r²SCAN run on tetragonal Mn2YP2 (I4/mmm) finished: enthalpy of formation = -0.9 eV/atom
r²SCAN run on TcAsP3 (P-1) finished: calculated band gap = 0.6 eV